Computed values

crystal & system & method & remark & result \\
\hline
Pbcn ZrO$_{2}$ (100) slab in vacuum (4 cation layers) & indexed on a 5.0 × 5.6 × 5.2 Å cell, bare & r2SCAN on r2SCAN+rVV10 geometries & not checked against measurements; the Pbcn crystal isn't quite a minimum; the film left that phase as it relaxed, and what it became depends on the search & surface excess energy per unit area relative to the parent crystal, averaged over both sides 1.529 J m-2; energy difference E − E$_{m}$ (m: bulk monoclinic P21/c phase) 820.3 meV per cation; unsigned vacuum potential jump ΔV$_{vac}$ between opposite faces 0.00 eV \\
a free-standing (001) film of 6 cation layers cut from polar orthorhombic (Pca21) HfO2 & polar axis c, with 1 × (O replaced by 2 Cl) on each face per 26 Å² cell, faces named by its polarization as cut & LDA on r2SCAN+rVV10 geometries & not checked against measurements; the film left that phase as it relaxed, and what it became depends on the search & excess energy normalised to surface area, averaged over both sides, taking the crystal and free HCl and H$_{2}$O at 0 K as zero 1.093 J m-2; energy measured from bulk monoclinic (P21/c) and reservoirs of free HCl and H$_{2}$O at 0 K 346.6 meV per cation; vacuum level of the positively polarized surface relative to the negatively polarized surface -0.08 eV \\